With HSE06 hybrid DFT, we obtain for SrSnS<sub>3</sub> (R-3c) (in the BaSnS<sub>3</sub> lattice) a mean nearest-neighbour distance of 2.665 Å and a mean distance d<sub>avg</sub> of the 3 nearest atoms from the Sr site of 2.961 Å.